Simulation summary

We ran r²SCAN+rVV10 on Mo(NMe2)4 adsorbed on bare β-Mo2N(001) (coverage 0.69 per nm², intact) (remark: the surface is metastable, as it has a lower form) and found that its net Bader charge on the adsorbate is -0.50 e and its work function change on adsorption is -0.85 eV.
When gaseous SnBr3I (name: tribromoiodotin) is calculated with r²SCAN-D4//ωB97X-D3(BJ) (remark: not checked against measurements; probably a little low, as the bonds to iodine come out too short), the vertical electron affinity is 1.76 eV and the anion vertical detachment energy is 3.39 eV.
We ran optB88-vdW on rev-vdW-DF2 geometries on an ordered monolayer of the alkyne C14H26 (R-C≡CH → RCC* + ½ H2, R = dodecyl) on bare Cu(111) (4.55 molecules per nm², 1 per cell) (remark: not checked against measurements; noisy by about 0.05 eV) and found that its work function of the uncoated surface is 5.06 eV.
We ran rev-vdW-DF2 on a 3-atom Mo cluster on the bare GaN(101̄0) surface (lowest-energy structure found, unreacted with the surface) (remark: the same calculation in r2SCAN+rVV10 missed its lab check; rests on an intact structure that is metastable against reacting with the surface) and found that its binding energy per atom against isolated adatoms (positive if bound) is 1.13 eV, its energy to detach one atom as an isolated adatom is 1.14 eV, its energy per atom relative to the bulk metal is 2.30 eV and its binding energy per atom against free atoms (positive if bound) is 4.46 eV.
We ran RPBE//rev-vdW-DF2 on the reaction BBB* → B2* + B* on Si-terminated NiSi2(111) (remark: not checked against measurements; the surface itself rearranges) and found that its reaction energy (each species adsorbed separately) is 0.94 eV.
We ran DFT (LDA) on 2D SnS (monolayer, SnS prototype) (biaxial strain: +2%, starting geometry for relaxation: polar) (remark: not checked against measurements) and found that its lattice constant along the armchair axis is 4.108 Å, its lattice constant along the zigzag axis is 4.081 Å, its thickness between its outer atomic planes is 2.78 Å, its polar displacement of the metals along the armchair axis is 0.216 Å, its in-plane 2D polarization is 193 pC/m and its effective charge of a metal atom over its polar displacement is 4.7 e.
When a free-standing Hf₀.₅Zr₀.₅O₂ slab (parent phase: polar orthorhombic Pca21, orientation: (101), cation layers: 8) (polar axis c, Hf and Zr in alternate planes, at -3% biaxial strain, bare, faces named by its polarization as cut) is calculated with r²SCAN+rVV10 (remark: not checked against measurements), the in-plane stress along the cell's 4.89 Å edge (of the equally strained bulk crystal, positive if tensile) is -13.33 GPa, the in-plane stress perpendicular to the cell's 4.89 Å edge (of the equally strained bulk crystal, positive if tensile) is -12.98 GPa and the in-plane shear stress magnitude along the cell's 4.89 Å edge (of the equally strained bulk crystal) is 0.07 GPa.
We ran rev-vdW-DF2//r²SCAN+rVV10 on the reaction [C4H9S]* + RuCp2 → C5H5* + [C4H9S]Ru(C5H5) (RuCp2 = bis(cyclopentadienyl)ruthenium) at a full inhibitor layer of butanethiol (bound by BuSH → C4H9S* + ½ H2; 5.7 per nm²) on clean (0001) facet of Ru (in-plane cell area 1.57 nm²) (remark: not checked against measurements) and found that its reaction energy (from the separated reactants to the separated products) is 2.89 eV.